Computed values

With r2SCAN, we obtain for Hf(Mg)^0 in cubic Ni4HfMg (F-43m) (periodic cell with 24 atoms) a density of states within about 0.4 eV of the Fermi level of 0.726 states/eV per atom.
With HISS, we obtain for tetragonal Ir6Zr2B (P4/mmm) a density of states within about 0.4 eV of the Fermi level of 0.253 states/eV per atom.
Calculations on Zn(Fe) (next to 3 Co, 7 Fe and 4 Ga) in rhombohedral Ga2CoFe4 (R-3m) (substitution level 1/16) with HSE06 yield a density of states within about 0.4 eV of the Fermi level of 0.329 states/eV per atom, a spin polarisation near the Fermi level of -38.03 %, a net spin moment of the cell of 47.69 μB and a largest spin moment on one atom of 3.002 μB.
With r²SCAN+SOC, we obtain for Sn(Hf) in tetragonal Ta2HfN (P4/nmm) (substitution level 1/8) a density of states within about 0.4 eV of the Fermi level of 0.649 states/eV per atom.
With optB88-vdW, we obtain for P(As) (site 3 of 3) in orthorhombic Ni3NbCa2As4 (C222) (substitution level 1/12) a density of states within about 0.4 eV of the Fermi level of 0.496 states/eV per atom.
Calculations on monoclinic CuPd3Mg4 (C2/m) with HSE12 yield a density of states within about 0.4 eV of the Fermi level of 0.286 states/eV per atom.
Calculations on N(O) in tetragonal CuSO4 (P-42c) (substitution level 1/16) with vdW-DF (remark: doubtful: the cells may differ in a second way, such as a distortion that only some of them made, so their differences needn't come from the stated change) yield a density of states within about 0.4 eV of the Fermi level of 0.263 states/eV per atom and a spin polarisation near the Fermi level of -0.55 %.
With r2SCAN, we obtain for Au substituting for Ni in CoNi (P-6m2) (8.33% Au) a density of states within about 0.4 eV of the Fermi level of 0.924 states/eV per atom, a spin polarisation near the Fermi level of -72.81 %, a net spin moment of the cell of 30.31 μB and a largest spin moment on one atom of 1.983 μB.
With LDA, we obtain for hexagonal CuPtBa2Sb2 (P-6m2) (remark: doubtful) a density of states within about 0.4 eV of the Fermi level of 0.400 states/eV per atom.
With PBEsol, we obtain for Co(Pt) (site 5 of 5) in orthorhombic Cu5Pt7 (Pmm2) (x_Co = 4.76%) a density of states within about 0.4 eV of the Fermi level of 0.785 states/eV per atom, a spin polarisation near the Fermi level of -10.06 % and a largest spin moment on one atom of 1.871 μB.
With v2-sregTM, we obtain for Sn(S)^0 (next to 1 Nb and 2 Sn) in monoclinic Nb2HfSnS8 (P2/m) (periodic cell with 24 atoms) a density of states within about 0.4 eV of the Fermi level of 0.364 states/eV per atom.
With PBEsol, we obtain for orthorhombic Ni3CoMn4 (Fmm2) (remark: not the ground state; doubtful) a density of states within about 0.4 eV of the Fermi level of 1.421 states/eV per atom and an energy of mixing from MnCo and MnNi in the Pmma structure of 7.903 meV/atom.
Calculations on Pb(Ag) in monoclinic Al7Ag2La2Sr (C2/m) (substitution level 1/6) with HSE06 yield a density of states within about 0.4 eV of the Fermi level of 0.290 states/eV per atom.
With AM05, we obtain for orthorhombic Co2MoNbSi2 (Pmn21) a density of states within about 0.4 eV of the Fermi level of 0.641 states/eV per atom.
With HSE06, we obtain for Co3Si (I4/mcm) a density of states within about 0.4 eV of the Fermi level of 0.263 states/eV per atom, a spin polarisation near the Fermi level of -14.98 % and a largest spin moment on one atom of 1.779 μB.
With PBEsol, we obtain for a neutral N interstitial in Nb2Ti3C5 (R-3m) (40-atom cell) a density of states within about 0.4 eV of the Fermi level of 0.280 states/eV per atom.
Calculations on a neutral B interstitial in Zr3IrN (Cmcm) (30-atom cell) with r2SCAN yield a density of states within about 0.4 eV of the Fermi level of 0.548 states/eV per atom.
With HSE06, we obtain for Li(Mg) in orthorhombic Co2RhMgC (Pmmm) (substitution level 1/6) a density of states within about 0.4 eV of the Fermi level of 0.288 states/eV per atom, a spin polarisation near the Fermi level of -11.10 %, a net spin moment of the cell of 18.22 μB and a largest spin moment on one atom of 1.833 μB.
With r²SCAN+rVV10, we obtain for tetragonal Co9WTa2 (P4/mmm) a density of states within about 0.4 eV of the Fermi level of 0.758 states/eV per atom.
Calculations on In(Ir)^0 in tetragonal InIr2Ti2 (P4/mbm) (periodic cell with 40 atoms) with r²SCAN+SOC yield a density of states within about 0.4 eV of the Fermi level of 0.515 states/eV per atom.
With r2SCAN, we obtain for v(Ti)^0 in rhombohedral NiV2TiSi2 (R-3m) (periodic cell with 24 atoms) a density of states within about 0.4 eV of the Fermi level of 0.990 states/eV per atom.
With r2SCAN, we obtain for rhombohedral Au2Ca4Ge (R-3m) a density of states within about 0.4 eV of the Fermi level of 0.357 states/eV per atom.
With PBEsol, we obtain for Pd substituting for Ru in La4RuZn2 (C2/m) (1 in 4) a density of states within about 0.4 eV of the Fermi level of 0.901 states/eV per atom.
With PBEsol, we obtain for tetragonal BiZrY (I4/mmm) a density of states within about 0.4 eV of the Fermi level of 0.902 states/eV per atom.
Calculations on monoclinic Cu5NiCo (C2/c) with HSE06 yield a density of states within about 0.4 eV of the Fermi level of 0.252 states/eV per atom, a spin polarisation near the Fermi level of -16.11 % and a largest spin moment on one atom of 1.952 μB.
With r2SCAN, we obtain for SnPtSe4 (P-3m1) a density of states within about 0.4 eV of the Fermi level of 0.109 states/eV per atom.
With r2SCAN, we obtain for In(Pt) in fct PtCo (substitution level 1/16) a density of states within about 0.4 eV of the Fermi level of 0.796 states/eV per atom, a spin polarisation near the Fermi level of -64.48 %, a net spin moment of the cell of 38.26 μB and a largest spin moment on one atom of 2.175 μB.
With SG4, we obtain for trigonal SnSi3 (P3m1) a density of states within about 0.4 eV of the Fermi level of 0.097 states/eV per atom.
Calculations on V(W)^0 in tetragonal WNbGeSi3 (P4mm) (periodic cell with 24 atoms) with PBEsol yield a density of states within about 0.4 eV of the Fermi level of 0.322 states/eV per atom.
Calculations on V(Zn)^0 (next to 4 Al, 4 Ta and 4 Zn) in orthorhombic Al3Zn3Ta2 (Pmmm) (periodic cell with 32 atoms) with PBEsol yield a density of states within about 0.4 eV of the Fermi level of 0.308 states/eV per atom.
With PBEsol, we obtain for TiAl7 (C2/m) a density of states within about 0.4 eV of the Fermi level of 0.502 states/eV per atom.
With r2SCAN, we obtain for Hf(Ti) (site 1 of 8) in monoclinic TaTi2 (P21/m) (substitution level 1/32) a density of states within about 0.4 eV of the Fermi level of 1.311 states/eV per atom.